Computed values

We ran LDA on a stack of MoSe2, MoSe2 and WSe2 (bottom to top) in AbA BaB CbC stacking (bottom-up stacking notation, uppercase anions, strained into a commensurate 1×1 cell) (remark: not checked against measurements) and found that its interlayer spacing between layers 1 and 2 from the bottom (nearest atomic planes) is 3.047 Å and its interlayer spacing between layers 2 and 3 from the bottom (nearest atomic planes) is 3.059 Å.

When the band of the Si-H stretch of SiH bonded to Ge (one mode per cell) at the reacting site after the step SiH2Cl* → SiH* + HCl(g) (at two bonded surface atoms (Ge-SiH2Cl and Ge-H)) on otherwise H-terminated Si(110) (supercell cross-section 1.3 nm²) is calculated with r²SCAN+rVV10 (remark: the product may have lower forms), the harm. freq. is 2021 cm^-1, the fundamental frequency in the Morse oscillator model is 1942 cm^-1 and the vibrational wavenumber in the harmonic approximation with hydrogen exchanged for deuterium is 1453 cm^-1.